First-principles data

Crystal, System, Functional, Remark, Result
"amorphous Si40C44H60 (SiC:H, [H] = 42 at.%)", "reaction Si-C + HCl → Si-Cl + H-C of one molecule with one Si-C bond, at one 1.9 Å bond chosen for a low-lying TS, where the attacked Si has 4 C neighbors and the leaving C has 4 Si, at 84°, 104° and 136° to the bond", PBE0-D3(BJ) on r2SCAN+rVV10 geometries, not checked against measurements; the glass is a bond-switching model, energy of the unreacted molecule adjacent to the bond vs. the isolated molecule and guest-free glass -0.25 eV
"gas-phase reaction W((CH3)3CN)2(N(CH3)2)2 + N2H4 ⟶ W((CH3)3CNH)((CH3)3CN)(N(CH3)2)2(NH2NH), an addition", -, transition-state theory with Eckart tunneling on ωB97M-V//ωB97X-D3(BJ), not checked against measurements; may be far slower at low pressure, log10 of the high-pressure-limit rate constant (cm³ molecule⁻¹ s⁻¹) at 100 °C -26.7; log10 of the high-pressure-limit rate constant (cm³ molecule⁻¹ s⁻¹) at 200 °C -24.5; log10 of the high-pressure-limit rate constant (cm³ molecule⁻¹ s⁻¹) at 300 °C -23.0; log10 of the high-pressure-limit rate constant (cm³ molecule⁻¹ s⁻¹) at 400 °C -21.8
"Hf0.5Zr0.5O2:Sr (Pca2₁, 3.12% cation-site substitution, 1.56% of O sites vacant for charge balance)", "-3% biaxially strained (001) film, disorder represented by a single Zr16Hf15SrO63 SQS, concerted polarization flip along the tetragonal pathway", r2SCAN+rVV10, -, volume per cation site at the transition state 32.39 Å³; theoretical bandgap energy (at the transition state) 4.24 eV
a-SiO2 capped with 2.1 trimethylsiloxy and 2.1 OH groups per nm², "O atom (in C5H8O2; bonded to C, and to Si of the surface; accepting an H bond from O) of reacted acetylacetone (enol) (turned into C6H11O2 (with CH3 from the slab, on Si)), θ = 0.69 nm⁻²", r2SCAN ΔSCF on r2SCAN+rVV10 geometries, "not checked against measurements; one small patch, and a learned potential made the glass; the surface is metastable, as it has a lower form; other products may be lower", O 1s binding energy shift relative to O bonded to C in gas-phase acetylacetone -0.59 eV; initial-state part of the O 1s shift (relative to O bonded to C in gaseous Hacac) 0.10 eV; final-state (screening) contribution to the O 1s core-level binding-energy shift relative to O bonded to C in gaseous Hacac -0.69 eV
fully H-covered Si(111) (one terminal H per top Si), "surface Si atom (bonded to 3 Si, and to C of the adsorbate; level with the adsorbate-free surface's top heavy atom) beside reacted CH2 (turned into CH3 (with H from the slab, on Si)), θ = 0.87 nm⁻²", r2SCAN on r2SCAN+rVV10 geometries, other products may be lower, initial-state Bader charge of Si (no core hole) 0.88 e; Bader charge of Si with the core hole (hole charge included) -0.74 e
Co_i in amorphous WO3, E_F = E_g/2 above the VBM, DD-PBE0 on r2SCAN geometries, not checked against measurements; a learned potential made the glass, ground-state charge state 2 e
clean C54-TiSi2(001), "C atom (in C6H18HfN3; bonded to 3 H and N; C-N 1.45 Å) of reacted HfCp(NMe2)3 (split into C6H18HfN3 (on Si and Ti) and C5H5 (on Ti)), θ = 0.64 nm⁻²", RPBE ΔSCF on r2SCAN+rVV10 geometries, "its lab check passed, but had no case like this; the thin slab distorts; the surface is metastable, as it has a lower form; other products may be lower; the hole is probably overscreened in this small cell; a charge-transfer final state, so the main line may lie higher", BE(C 1s) relative to the Fermi edge with single-line experimental calibration 286.29 eV
SiO2 with an underlying Si3N4 layer, added O atom (bonded to 2 Si at 1.62 Å with an angle of 150°; 2.4 Å into the amorphous Si3N4 from the interface) at interstitial O (charge 0; 2.4 Å into the amorphous Si3N4 from the interface) in a stack, HSE, one small model of the interface; atoms move off their sites, ground-state O partial charge from intrinsic atomic orbitals -0.91 e
gas-phase abstraction Rh(C2H4)2(acac) + Cl → Rh(CH3C(O)CHC(CH2)O)(C2H4)2 + HCl, acac: acetylacetonate, r2SCAN-D4//ωB97X-D3(BJ), the same calculation in ωB97M-V missed its lab check on transition metals' reaction enthalpies, ΔH_r(T = 298 K) -56.6 kJ/mol
diamond (C), "tellurium substitutional, charge state +1, 1 unpaired electron, free-carrier scattering neglected, defect concentration 1 × 10²⁰ cm⁻³", r2SCAN + T-matrix and Boltzmann transport, this method missed its lab check on dopants that give free carriers; leaves out scattering by the defect's spin or reorientation, mean phonon relaxation rate due to defect scattering at 4 THz 31 ns⁻¹; mean phonon relaxation rate due to defect scattering at 6 THz 770 ns⁻¹; mean phonon relaxation rate due to defect scattering at 8 THz 160 ns⁻¹; mean phonon relaxation rate due to defect scattering at 12 THz 130 ns⁻¹; mean phonon relaxation rate due to defect scattering at 16 THz 160 ns⁻¹; mean phonon relaxation rate due to defect scattering at 24 THz 140 ns⁻¹
gas-phase ligand exchange YCp3 + AlH3 → YHCp2 + AlH2Cp, -, ωB97X-D3(BJ), -, "reaction entropy ΔS_r (298 K, 1 bar) 79.0 J/(mol K); change in zero-point energy on reaction -3.3 kJ/mol"
subsurface F_i in Rh(111), "weakest-bound F at 5.3 atoms/nm² (3/cell), most stable site at 2.15–4.3 Å depth, others still adsorbed", rev-vdW-DF2, "a host atom moved far off its site; metastable, as a structure with a displaced host atom lies lower", vertical position of F above the clean surface's outermost atoms -2.65 Å; minimum F–Rh interatomic distance 2.07 Å; r(F···F) to the closest other F in the layer 4.76 Å; net Bader charge of F -0.67 e